Relaxed structures from a DFT study of these cases:
- WOCl4 adsorbed on a full inhibitor layer of aniline (bound by aniline → C6H6N* + ½ H2; 4.5 per nm²) on bare TiN(100)
- the reaction [C6H6N]* + WOCl4 → Cl* + [C6H6N]WOCl3 at a full inhibitor layer of aniline (bound by aniline → C6H6N* + ½ H2; 4.5 per nm²) on bare TiN(100)
- WOCl4 adsorbed on a full inhibitor layer of aniline (bound by aniline → C6H6N* + ½ H2; 4.5 per nm²), less one molecule per cell, on bare TiN(100)
- the reaction [C6H5N]H* + WOCl4 → [C6H5N]WOCl3* + HCl at a full inhibitor layer of aniline (bound by aniline → C6H6N* + ½ H2; 4.5 per nm²), less one molecule per cell, on bare TiN(100)

They can include metastable forms and reference structures, such as a clean host or a free molecule. Learned potentials proposed many of the starting structures, and made any amorphous part.

A slab (C42Cl4H42N87OTi80W), relaxed in r2SCAN+rVV10 with the first 80 atoms held:
257
Lattice="13.3585 0 0 0 13.3585 0 0 0 27.5" pbc="T T F"
N 0 0 6
N 6.679 0 6
Ti 4.676 0.668 6
Ti 11.355 0.668 6
N 2.672 1.336 6
N 9.351 1.336 6
Ti 0.668 2.004 6
Ti 7.347 2.004 6
N 5.343 2.672 6
N 12.023 2.672 6
Ti 3.34 3.34 6
Ti 10.019 3.34 6
N 1.336 4.008 6
N 8.015 4.008 6
Ti 6.011 4.676 6
Ti 12.691 4.676 6
N 4.008 5.343 6
N 10.687 5.343 6
Ti 2.004 6.011 6
Ti 8.683 6.011 6
N 0 6.679 6
N 6.679 6.679 6
Ti 4.676 7.347 6
Ti 11.355 7.347 6
N 2.672 8.015 6
N 9.351 8.015 6
Ti 0.668 8.683 6
Ti 7.347 8.683 6
N 5.343 9.351 6
N 12.023 9.351 6
Ti 3.34 10.019 6
Ti 10.019 10.019 6
N 1.336 10.687 6
N 8.015 10.687 6
Ti 6.011 11.355 6
Ti 12.691 11.355 6
N 4.008 12.023 6
N 10.687 12.023 6
Ti 2.004 12.691 6
Ti 8.683 12.691 6
Ti 0 0 8.112
Ti 6.679 0 8.112
N 4.676 0.668 8.112
N 11.355 0.668 8.112
Ti 2.672 1.336 8.112
Ti 9.351 1.336 8.112
N 0.668 2.004 8.112
N 7.347 2.004 8.112
Ti 5.343 2.672 8.112
Ti 12.023 2.672 8.112
N 3.34 3.34 8.112
N 10.019 3.34 8.112
Ti 1.336 4.008 8.112
Ti 8.015 4.008 8.112
N 6.011 4.676 8.112
N 12.691 4.676 8.112
Ti 4.008 5.343 8.112
Ti 10.687 5.343 8.112
N 2.004 6.011 8.112
N 8.683 6.011 8.112
Ti 0 6.679 8.112
Ti 6.679 6.679 8.112
N 4.676 7.347 8.112
N 11.355 7.347 8.112
Ti 2.672 8.015 8.112
Ti 9.351 8.015 8.112
N 0.668 8.683 8.112
N 7.347 8.683 8.112
Ti 5.343 9.351 8.112
Ti 12.023 9.351 8.112
N 3.34 10.019 8.112
N 10.019 10.019 8.112
Ti 1.336 10.687 8.112
Ti 8.015 10.687 8.112
N 6.011 11.355 8.112
N 12.691 11.355 8.112
Ti 4.008 12.023 8.112
Ti 10.687 12.023 8.112
N 2.004 12.691 8.112
N 8.683 12.691 8.112
Ti 4.699 0.652 10.212
N 2.674 1.333 10.244
Ti 0.657 2.015 10.217
Ti 7.356 1.993 10.233
N 5.341 2.68 10.232
Ti 9.995 3.337 10.236
Ti 3.303 3.353 10.213
Ti 6.057 4.688 10.217
Ti 12.731 4.668 10.239
N 4.01 5.343 10.233
N 10.685 5.34 10.248
Ti 1.963 6.006 10.213
Ti 8.635 6.006 10.221
Ti 4.713 7.331 10.213
Ti 11.384 7.332 10.208
N 2.683 8.007 10.232
N 9.36 8.011 10.234
Ti 0.671 8.674 10.209
Ti 7.347 8.678 10.226
N 5.337 9.362 10.239
N 12.015 9.355 10.238
Ti 3.309 10.032 10.227
Ti 9.989 10.053 10.217
N 1.336 10.681 10.248
Ti 6.06 11.37 10.218
Ti 12.722 11.363 10.223
N 4.009 12.019 10.243
Ti 1.98 12.686 10.213
N 6.679 0.003 10.26
N 13.35 0.009 10.265
N 9.358 1.33 10.273
N 12.018 2.683 10.255
N 1.338 4.006 10.252
N 8.017 4.004 10.258
N 6.678 6.686 10.255
N 13.356 6.677 10.25
N 8.016 10.686 10.256
N 10.689 12.026 10.276
Ti 8.661 12.694 10.254
Ti 11.361 0.663 10.389
Ti 5.361 2.664 12.204
Ti 4.015 5.34 12.223
Ti 10.689 5.359 12.22
Ti 2.675 8.015 12.21
Ti 9.353 8.024 12.224
Ti 12.03 9.321 12.218
Ti 5.342 9.356 12.224
Ti 3.979 12.02 12.228
N 4.647 0.672 12.302
Ti 2.687 1.355 12.261
N 0.7 2.009 12.28
N 7.317 2.005 12.328
N 3.364 3.357 12.286
N 10.012 3.37 12.32
N 6 4.674 12.341
N 2.027 6.02 12.31
N 8.689 6.042 12.338
N 11.337 7.344 12.32
N 4.654 7.36 12.31
N 0.674 8.653 12.267
N 7.339 8.683 12.299
N 10.033 9.986 12.306
N 12.701 11.338 12.287
N 2.043 12.677 12.288
N 8.67 12.669 12.317
Ti 0.035 0.005 12.42
N 11.344 0.673 12.415
Ti 9.265 1.364 12.361
Ti 12.048 2.677 12.411
N 12.706 4.718 12.357
N 3.332 10.012 12.381
N 5.993 11.354 12.367
Ti 10.706 11.965 12.396
Ti 1.378 4.013 12.533
Ti 1.34 10.64 12.525
Ti 8.022 10.658 12.539
Ti 7.991 4.06 12.557
Ti 6.614 6.709 12.562
Ti 13.352 6.693 12.555
Ti 6.608 13.303 12.58
H 3.561 2.151 14.093
H 3.741 6.19 14.328
H 8.846 7.936 14.277
O 12.022 2.606 14.402
N 0.973 10.555 14.445
N 6.517 0.117 14.525
W 11.601 0.852 14.501
N 1.486 3.828 14.483
N 8.147 4.059 14.505
N 6.407 6.803 14.508
N 0.044 7.035 14.498
N 8.138 10.535 14.476
H 0.078 11.017 14.584
H 6.811 1.083 14.672
H 5.524 3.537 14.74
H 9.136 4.16 14.731
H 11.922 4.833 14.692
H 0.557 7.889 14.711
Cl 0.417 0.08 14.784
Cl 9.283 1.255 14.795
Cl 10.953 11.784 14.836
C 2.928 1.913 14.941
H 7.305 7.042 14.926
H 3.173 9.114 14.894
H 7.912 11.447 14.868
H 0.803 4.412 14.964
H 5.36 11.114 15.081
C 9.086 8.417 15.223
C 1.941 2.847 15.329
C 4.177 6.184 15.324
H 4.074 0.178 15.425
C 5.517 6.562 15.53
C 8.668 9.739 15.457
C 12.164 5.294 15.642
C 6.086 3.484 15.671
C 7.456 3.795 15.666
C 12.95 6.457 15.664
C 1.48 10.201 15.672
C 3.304 0.858 15.764
C 2.639 9.42 15.79
C 6.371 12.891 15.771
C 5.749 11.644 15.947
H 9.928 6.608 16.006
H 2.316 5.593 16.183
C 9.637 7.629 16.223
C 3.342 5.867 16.386
C 1.422 2.706 16.632
H 7.34 1.156 16.802
H 4.363 3 16.835
H 11.252 3.721 16.762
C 11.778 4.667 16.818
C 8.843 10.235 16.765
H 13.28 11.206 16.775
C 6.858 0.194 16.914
Cl 11.6 0.956 16.901
C 5.423 3.209 16.855
C 8.124 3.811 16.906
H 9.181 4.051 16.925
C 5.954 6.656 16.871
C 13.305 6.987 16.921
C 0.819 10.602 16.852
C 2.734 0.702 17.017
H 0.675 3.412 16.977
H 0.559 7.879 16.965
C 3.1 9.036 17.037
H 8.552 11.258 16.975
H 6.978 6.96 17.063
H 3.979 8.411 17.1
C 5.651 11.083 17.21
H 5.197 10.11 17.319
C 1.809 1.655 17.446
C 9.798 8.14 17.504
H 3.017 13.227 17.648
C 3.806 5.916 17.692
C 9.395 9.45 17.76
C 5.119 6.323 17.922
C 6.1 3.222 18.069
C 7.456 3.527 18.085
C 12.131 5.202 18.053
C 12.895 6.368 18.089
C 1.306 10.229 18.093
C 2.446 9.436 18.197
C 6.727 12.995 18.174
H 10.231 7.526 18.281
C 6.128 11.75 18.332
H 1.358 1.565 18.428
H 3.15 5.655 18.513
H 9.517 9.871 18.752
H 5.504 6.375 18.934
H 7.107 0.179 19.032
H 5.57 3.002 18.988
H 8.004 3.543 19.02
H 11.837 4.704 18.969
H 13.187 6.8 19.04
H 0.781 10.552 18.985
H 2.821 9.13 19.166
H 6.037 11.3 19.313

A slab (C42H42N87Ti80), relaxed in r2SCAN+rVV10 with the first 80 atoms held:
251
Lattice="13.3585 0 0 0 13.3585 0 0 0 27.5" pbc="T T F"
N 0 0 6
N 6.679 0 6
Ti 4.676 0.668 6
Ti 11.355 0.668 6
N 2.672 1.336 6
N 9.351 1.336 6
Ti 0.668 2.004 6
Ti 7.347 2.004 6
N 5.343 2.672 6
N 12.023 2.672 6
Ti 3.34 3.34 6
Ti 10.019 3.34 6
N 1.336 4.008 6
N 8.015 4.008 6
Ti 6.011 4.676 6
Ti 12.691 4.676 6
N 4.008 5.343 6
N 10.687 5.343 6
Ti 2.004 6.011 6
Ti 8.683 6.011 6
N 0 6.679 6
N 6.679 6.679 6
Ti 4.676 7.347 6
Ti 11.355 7.347 6
N 2.672 8.015 6
N 9.351 8.015 6
Ti 0.668 8.683 6
Ti 7.347 8.683 6
N 5.343 9.351 6
N 12.023 9.351 6
Ti 3.34 10.019 6
Ti 10.019 10.019 6
N 1.336 10.687 6
N 8.015 10.687 6
Ti 6.011 11.355 6
Ti 12.691 11.355 6
N 4.008 12.023 6
N 10.687 12.023 6
Ti 2.004 12.691 6
Ti 8.683 12.691 6
Ti 0 0 8.112
Ti 6.679 0 8.112
N 4.676 0.668 8.112
N 11.355 0.668 8.112
Ti 2.672 1.336 8.112
Ti 9.351 1.336 8.112
N 0.668 2.004 8.112
N 7.347 2.004 8.112
Ti 5.343 2.672 8.112
Ti 12.023 2.672 8.112
N 3.34 3.34 8.112
N 10.019 3.34 8.112
Ti 1.336 4.008 8.112
Ti 8.015 4.008 8.112
N 6.011 4.676 8.112
N 12.691 4.676 8.112
Ti 4.008 5.343 8.112
Ti 10.687 5.343 8.112
N 2.004 6.011 8.112
N 8.683 6.011 8.112
Ti 0 6.679 8.112
Ti 6.679 6.679 8.112
N 4.676 7.347 8.112
N 11.355 7.347 8.112
Ti 2.672 8.015 8.112
Ti 9.351 8.015 8.112
N 0.668 8.683 8.112
N 7.347 8.683 8.112
Ti 5.343 9.351 8.112
Ti 12.023 9.351 8.112
N 3.34 10.019 8.112
N 10.019 10.019 8.112
Ti 1.336 10.687 8.112
Ti 8.015 10.687 8.112
N 6.011 11.355 8.112
N 12.691 11.355 8.112
Ti 4.008 12.023 8.112
Ti 10.687 12.023 8.112
N 2.004 12.691 8.112
N 8.683 12.691 8.112
N 13.357 0.002 10.239
Ti 4.688 0.656 10.223
Ti 11.353 0.667 10.231
N 2.681 1.33 10.249
N 9.353 1.336 10.239
Ti 0.691 2.02 10.209
Ti 7.35 1.995 10.236
N 5.341 2.678 10.239
N 12.018 2.681 10.239
Ti 3.311 3.346 10.226
Ti 9.982 3.365 10.222
Ti 6.057 4.684 10.228
Ti 12.731 4.69 10.228
N 4.011 5.34 10.24
N 10.683 5.347 10.243
Ti 1.971 6.005 10.225
Ti 8.64 6.017 10.238
Ti 4.709 7.331 10.223
Ti 11.375 7.337 10.222
N 2.682 8.008 10.244
N 9.358 8.01 10.247
Ti 0.672 8.667 10.226
Ti 7.354 8.681 10.238
N 12.018 9.349 10.239
N 5.337 9.362 10.246
Ti 3.302 10.035 10.24
Ti 9.988 10.026 10.213
Ti 12.734 11.332 10.215
Ti 6.049 11.375 10.232
N 4.012 12.02 10.248
N 10.688 12.022 10.242
Ti 1.995 12.685 10.226
Ti 8.639 12.689 10.215
N 6.674 0.007 10.261
N 1.338 4.008 10.26
N 8.015 4.006 10.265
N -0.001 6.68 10.259
N 6.678 6.686 10.262
N 1.337 10.679 10.259
N 8.015 10.684 10.254
Ti 9.358 1.343 12.227
Ti 5.356 2.659 12.219
Ti 12.027 2.654 12.216
Ti 4.01 5.327 12.241
Ti 10.683 5.352 12.22
Ti 2.669 8.023 12.228
Ti 12.03 9.339 12.228
Ti 5.354 9.362 12.231
Ti 3.984 12.03 12.244
Ti 10.693 12.026 12.221
Ti -0.001 13.356 12.229
N 4.662 0.67 12.325
Ti 2.671 1.341 12.298
N 0.656 1.973 12.278
N 7.346 2.001 12.326
N 3.355 3.35 12.313
N 6.004 4.659 12.349
N 12.689 4.679 12.345
N 2.02 6.008 12.332
N 11.34 7.346 12.326
N 4.659 7.364 12.317
Ti 9.356 8.036 12.267
N 0.671 8.658 12.311
N 7.339 8.702 12.322
N 10.053 10.012 12.293
N 12.67 11.363 12.335
N 2.001 12.696 12.338
N 8.702 12.704 12.297
N 11.354 0.671 12.396
N 10.043 3.345 12.351
N 8.69 6.026 12.363
N 3.336 10.021 12.388
N 6.008 11.365 12.377
Ti 1.35 3.998 12.49
Ti 6.631 6.68 12.529
Ti 13.337 6.669 12.536
Ti 1.325 10.678 12.523
Ti 8.05 10.702 12.484
Ti 8.014 4.004 12.55
Ti 6.658 13.341 12.555
H 3.795 6.164 14.207
H 8.452 8.181 14.237
H 3.592 2.44 14.439
N 8.423 10.771 14.437
N 6.756 0.181 14.52
N 1.234 3.598 14.459
N 8.202 3.918 14.535
H 11.562 4.787 14.508
N 6.463 6.7 14.506
N 13.336 6.803 14.526
N 0.953 10.644 14.479
H 7.147 1.104 14.705
H 5.633 3.191 14.706
H 0.108 11.17 14.676
C 2.809 1.803 14.829
H 9.154 4.172 14.785
H 0.584 7.558 14.842
H 3.207 9.239 14.767
H 8.318 11.694 14.847
H 0.39 3.981 14.88
H 5.379 11.279 14.95
C 1.535 2.386 15.016
H 7.354 6.869 14.964
C 9.15 8.544 14.99
C 4.219 5.995 15.193
H 4.157 0.198 15.269
C 9.081 9.925 15.276
C 3.142 0.564 15.385
C 11.969 5.028 15.486
C 5.547 6.374 15.472
C 12.904 6.079 15.603
H 9.81 6.596 15.597
C 1.395 10.035 15.624
C 6.162 3.196 15.656
C 7.501 3.628 15.683
C 2.6 9.311 15.666
C 6.6 12.877 15.723
C 0.601 1.632 15.765
C 9.807 7.656 15.831
C 5.862 11.686 15.834
H 12.974 2.049 15.941
H 2.347 5.278 15.909
C 2.216 13.21 16.123
C 3.349 5.576 16.189
C 0.945 0.403 16.305
H 10.943 3.409 16.43
C 9.709 10.367 16.459
C 11.623 4.241 16.576
H 2.476 12.256 16.564
H 9.638 11.418 16.724
H 7.78 0.944 16.821
H 4.465 2.514 16.758
C 5.495 2.842 16.816
C 5.92 6.385 16.836
C 0.656 10.141 16.823
H 13.062 10.661 16.801
C 7.218 0.017 16.885
C 0.065 6.321 16.894
H 3.99 8.215 16.859
C 3.058 8.764 16.856
H 0.21 13.221 16.893
C 8.104 3.748 16.953
H 9.107 4.152 17.018
H 0.78 7.126 17.022
C 10.436 8.113 16.981
C 5.771 11.02 17.046
H 6.929 6.695 17.092
H 5.204 10.101 17.102
C 10.37 9.474 17.284
C 3.755 5.553 17.514
H 10.959 7.423 17.63
C 12.161 4.484 17.833
C 5.045 5.981 17.827
C 13.059 5.542 17.976
C 2.342 8.916 18.038
C 1.13 9.605 18.007
C 6.125 2.923 18.053
C 7.429 3.397 18.111
C 7.107 12.712 18.096
H 10.838 9.841 18.191
C 6.391 11.523 18.185
H 3.075 5.22 18.289
H 11.897 3.859 18.677
H 0.134 5.757 18.947
H 5.382 5.984 18.857
H 0.545 9.716 18.913
H 5.596 2.639 18.954
H 2.717 8.491 18.961
H 7.587 13.13 18.974
H 7.93 3.506 19.067
H 6.312 10.996 19.128

A slab (C42Cl3H41N87OTi80W), relaxed in r2SCAN+rVV10 with the first 80 atoms held:
255
Lattice="13.3585 0 0 0 13.3585 0 0 0 27.5" pbc="T T F"
N 0 0 6
N 6.679 0 6
Ti 4.676 0.668 6
Ti 11.355 0.668 6
N 2.672 1.336 6
N 9.351 1.336 6
Ti 0.668 2.004 6
Ti 7.347 2.004 6
N 5.343 2.672 6
N 12.023 2.672 6
Ti 3.34 3.34 6
Ti 10.019 3.34 6
N 1.336 4.008 6
N 8.015 4.008 6
Ti 6.011 4.676 6
Ti 12.691 4.676 6
N 4.008 5.343 6
N 10.687 5.343 6
Ti 2.004 6.011 6
Ti 8.683 6.011 6
N 0 6.679 6
N 6.679 6.679 6
Ti 4.676 7.347 6
Ti 11.355 7.347 6
N 2.672 8.015 6
N 9.351 8.015 6
Ti 0.668 8.683 6
Ti 7.347 8.683 6
N 5.343 9.351 6
N 12.023 9.351 6
Ti 3.34 10.019 6
Ti 10.019 10.019 6
N 1.336 10.687 6
N 8.015 10.687 6
Ti 6.011 11.355 6
Ti 12.691 11.355 6
N 4.008 12.023 6
N 10.687 12.023 6
Ti 2.004 12.691 6
Ti 8.683 12.691 6
Ti 0 0 8.112
Ti 6.679 0 8.112
N 4.676 0.668 8.112
N 11.355 0.668 8.112
Ti 2.672 1.336 8.112
Ti 9.351 1.336 8.112
N 0.668 2.004 8.112
N 7.347 2.004 8.112
Ti 5.343 2.672 8.112
Ti 12.023 2.672 8.112
N 3.34 3.34 8.112
N 10.019 3.34 8.112
Ti 1.336 4.008 8.112
Ti 8.015 4.008 8.112
N 6.011 4.676 8.112
N 12.691 4.676 8.112
Ti 4.008 5.343 8.112
Ti 10.687 5.343 8.112
N 2.004 6.011 8.112
N 8.683 6.011 8.112
Ti 0 6.679 8.112
Ti 6.679 6.679 8.112
N 4.676 7.347 8.112
N 11.355 7.347 8.112
Ti 2.672 8.015 8.112
Ti 9.351 8.015 8.112
N 0.668 8.683 8.112
N 7.347 8.683 8.112
Ti 5.343 9.351 8.112
Ti 12.023 9.351 8.112
N 3.34 10.019 8.112
N 10.019 10.019 8.112
Ti 1.336 10.687 8.112
Ti 8.015 10.687 8.112
N 6.011 11.355 8.112
N 12.691 11.355 8.112
Ti 4.008 12.023 8.112
Ti 10.687 12.023 8.112
N 2.004 12.691 8.112
N 8.683 12.691 8.112
N 13.357 0.004 10.233
Ti 4.691 0.683 10.237
Ti 11.349 0.661 10.242
N 9.347 1.333 10.239
Ti 0.696 2.022 10.208
Ti 7.34 2.002 10.249
Ti 9.989 3.357 10.219
N 1.336 4.006 10.247
Ti 12.719 4.679 10.225
N 10.683 5.345 10.245
Ti 1.975 6.001 10.219
Ti 8.629 6 10.215
N 0.002 6.684 10.249
Ti 4.7 7.3 10.217
Ti 11.387 7.33 10.207
N 2.682 8.008 10.233
N 9.361 8.007 10.237
Ti 0.675 8.686 10.219
Ti 7.349 8.678 10.217
N 5.338 9.354 10.241
N 12.017 9.35 10.229
Ti 3.309 10.032 10.208
Ti 9.989 10.045 10.219
N 1.339 10.686 10.246
Ti 12.727 11.335 10.211
Ti 6.059 11.375 10.222
N 4.019 12.025 10.244
N 10.689 12.024 10.242
Ti 1.998 12.69 10.225
Ti 8.651 12.681 10.218
N 6.678 0.005 10.258
N 2.682 1.338 10.263
N 5.338 2.683 10.281
N 12.017 2.675 10.252
N 8.011 4.001 10.263
Ti 6.029 4.68 10.257
N 4.007 5.345 10.262
N 6.675 6.68 10.264
N 8.017 10.681 10.25
Ti 3.329 3.353 10.421
Ti 9.347 1.334 12.239
Ti 12.007 2.653 12.25
Ti 10.7 5.357 12.248
Ti 2.651 8.042 12.215
Ti 9.359 8.004 12.214
Ti 5.352 9.344 12.207
Ti 12.044 9.352 12.212
Ti 3.999 12.015 12.233
Ti 10.694 12.037 12.249
Ti 13.342 13.342 12.216
N 4.669 0.649 12.309
N 0.646 1.976 12.288
N 7.366 1.987 12.337
N 10.037 3.333 12.325
N 6.028 4.719 12.342
N 12.646 4.678 12.33
N 8.695 6.028 12.316
N 1.971 6.054 12.294
N 4.662 7.373 12.325
N 11.345 7.357 12.29
N 0.682 8.709 12.305
N 7.36 8.685 12.28
N 3.362 10.011 12.32
N 10.036 9.997 12.309
N 6.018 11.331 12.344
N 12.685 11.352 12.342
N 1.994 12.664 12.309
N 8.712 12.684 12.319
N 11.358 0.664 12.394
Ti 2.645 1.285 12.393
Ti 5.411 2.639 12.394
N 3.333 3.35 12.443
Ti 1.295 4.008 12.473
Ti 8.08 4.036 12.535
Ti 3.996 5.402 12.472
Ti 13.327 6.675 12.524
Ti 1.366 10.692 12.54
Ti 8.073 10.66 12.525
Ti 6.665 6.696 12.617
Ti 6.67 13.29 12.565
H 10.853 10.881 14.223
H 9.557 1.758 14.382
O 3.829 5.326 14.376
N 13.146 6.916 14.439
H 7.363 7.969 14.448
H 2.865 8.44 14.38
W 3.122 3.607 14.481
N 1.254 3.921 14.478
N 8.17 4.066 14.491
N 6.791 7.126 14.536
N 8.185 10.632 14.501
N 1.489 10.765 14.514
N 6.58 13.309 14.495
H 10.931 5.378 14.559
H 5.178 11.005 14.598
H 13.08 1.816 14.727
H 7.124 0.759 14.8
Cl 2.565 1.104 14.819
Cl 5.39 2.716 14.808
H 7.705 4.91 14.823
H 0.615 7.373 14.827
H 7.248 10.665 14.903
H 1.248 11.684 14.877
C 10.92 6.278 15.184
C 10.468 11.135 15.205
C 9.076 1.976 15.334
C 12.083 7.06 15.298
C 2.44 8.68 15.353
C 12.899 2.568 15.49
C 8.447 3.216 15.529
C 0.291 3.749 15.465
C 9.098 10.95 15.478
C 5.232 11.556 15.533
C 1.799 9.919 15.55
C 5.913 12.788 15.579
H 5.589 5.084 15.85
C 6.393 7.078 15.868
H 12.419 11.595 15.93
H 8.978 5.853 15.957
C 9.852 6.475 16.048
H 9.716 0.123 16.16
H 3.2 6.865 16.192
C 11.375 11.48 16.197
C 12.144 7.993 16.347
H 7.133 9.052 16.259
C 9.247 1.073 16.369
C 2.698 7.804 16.399
C 0.153 4.666 16.511
H 0.759 5.561 16.507
C 5.794 5.956 16.452
H 13.042 8.587 16.463
H 11.581 1.332 16.626
C 12.08 2.288 16.574
H 4.225 10.025 16.632
C 6.643 8.19 16.692
C 4.681 11.003 16.682
C 5.927 0.114 16.81
C 8.697 11.116 16.824
H 6.406 1.082 16.862
C 8.083 3.533 16.855
Cl 3.1 3.707 16.853
C 1.499 10.264 16.884
H 7.607 4.485 17.053
C 9.92 7.416 17.067
H 7.647 11.011 17.079
H 1.065 11.239 17.085
C 11.085 8.159 17.221
C 12.631 4.41 17.549
C 10.96 11.639 17.512
C 11.923 3.213 17.596
C 8.857 1.396 17.66
H 9.083 7.546 17.74
C 2.338 8.147 17.698
C 5.473 5.954 17.804
C 9.612 11.435 17.811
C 8.294 2.647 17.894
C 1.759 9.394 17.929
C 4.735 11.68 17.893
C 5.345 12.931 17.94
C 6.307 8.189 18.033
H 11.165 8.888 18.018
H 5.018 5.066 18.224
H 12.517 5.143 18.339
H 11.667 11.905 18.288
H 11.259 2.998 18.424
H 8.992 0.685 18.464
H 2.535 7.464 18.513
C 5.722 7.063 18.604
H 6.51 9.07 18.632
H 4.295 11.24 18.78
H 9.263 11.543 18.832
H 5.372 0.133 18.867
H 7.995 2.933 18.897
H 1.506 9.694 18.94
H 5.465 7.049 19.656
